[r2SCAN] HfZrO4 in Cmmm, Ag on Hf's site (remark: this charge state isn't settled): silver Bader net charge at a total defect charge of -1 = 1.30 e